r2SCAN+rVV10 run on AgTiNbO5 [P-1] finished: E_f = -2.57 eV/atom